crystal & space group & theory & remark & result \\
\hline
AlGa$_2$Mg$_2$S$_6$Se$_2$V & Cm, #8 & DFT-r2SCAN & - & crystal density 3.162 g cm⁻³; mean nearest-neighbour (NN) spacing 2.306 Å; lattice parameter a 10.67 Å; b-axis lattice constant 7.772 Å; lattice parameter c 7.805 Å; conventional unit cell angle β 90.40 ° \\
CaMgRu2O6 & P312 & DFT-PBEsol & not the ground state & crystal density 5.023 g cm⁻³; mean nearest-neighbour (NN) spacing 2.027 Å; lattice parameter a 5.235 Å; lattice parameter c 5.050 Å; average distance between Ca and its 6 nearest neighbours 2.324 Å; average distance between Mg and its 6 nearest neighbours 2.169 Å \\
CrPd$_3$Pt & Cm, #8 & DFT-r2SCAN & - & crystal density 12.65 g cm⁻³; mean nearest-neighbour (NN) spacing 2.734 Å; average distance between Pd and its 12 nearest neighbours 2.761 Å; average distance between Pt and its 12 nearest neighbours 2.759 Å \\
BiSSbSeTe & Pm, #6 & HSE06+D3 & - & crystal density 6.462 g cm⁻³; mean nearest-neighbour (NN) spacing 2.795 Å; lattice parameter a 7.125 Å; b-axis lattice constant 4.118 Å; lattice parameter c 10.17 Å; conventional unit cell angle β 101.3 ° \\
Y8FeSb3Te2Se2 & C2/m & DFT-r2SCAN & - & crystal density 5.798 g cm⁻³; mean nearest-neighbour (NN) spacing 2.899 Å; lattice parameter a 14.78 Å; b-axis lattice constant 8.495 Å; lattice parameter c 8.604 Å; conventional unit cell angle β 125.0 ° \\
ordered Ba$_2$InTe$_{2.5}$Se$_{1.5}$ & P1, #1 & DFT-r2SCAN & - & crystal density 5.415 g cm⁻³; mean nearest-neighbour (NN) spacing 2.921 Å; lattice parameter a 6.628 Å; b-axis lattice constant 8.194 Å; lattice parameter c 9.804 Å; average nearest-neighbor distance for tellurium atoms 2.786 Å \\
AuCa$_3$Cu$_3$Sc & I4/mmm, #139 & DFT-r2SCAN & - & crystal density 5.400 g cm⁻³; mean nearest-neighbour (NN) spacing 2.965 Å; lattice parameter a 4.913 Å; lattice parameter c 28.18 Å; average distance between Au and its 8 nearest neighbours 2.966 Å; average distance between Cu and its 8 nearest neighbours 3.020 Å \\
CuFe$_2$Nb$_6$Ni & Fmm2, #42 & DFT-r2SCAN & - & crystal density 8.336 g cm⁻³; mean nearest-neighbour (NN) spacing 2.446 Å; lattice parameter a 8.538 Å; b-axis lattice constant 14.14 Å; lattice parameter c 5.225 Å; average nearest-neighbor distance for copper atoms 2.228 Å \\
In3As2P & Cmc21 & DFT-r2SCAN & - & crystal density 5.281 g cm⁻³; mean nearest-neighbour (NN) spacing 2.586 Å; lattice parameter a 12.79 Å; b-axis lattice constant 7.382 Å; lattice parameter c 7.000 Å; average distance between P and its 4 nearest neighbours 2.562 Å \\
ordered CuAlSe$_{0.5}$Te$_{1.5}$ & Cm, #8 & DFT-r2SCAN & - & crystal density 5.141 g cm⁻³; mean nearest-neighbour (NN) spacing 2.494 Å; lattice parameter a 11.79 Å; b-axis lattice constant 8.411 Å; lattice parameter c 8.379 Å; conventional unit cell angle β 90.35 ° \\
TaNb3SeS11 & Pm & r²SCAN+D3(BJ) & - & crystal density 4.902 g cm⁻³; mean nearest-neighbour (NN) spacing 2.453 Å; lattice parameter a 9.447 Å; b-axis lattice constant 3.386 Å; lattice parameter c 9.830 Å; conventional unit cell angle β 106.2 ° \\
ZrSn2Te2Se4 & Cm & r²SCAN+D3(BJ) & - & crystal density 5.794 g cm⁻³; mean nearest-neighbour (NN) spacing 2.741 Å; lattice parameter a 14.73 Å; b-axis lattice constant 3.832 Å; lattice parameter c 9.494 Å; conventional unit cell angle β 105.7 ° \\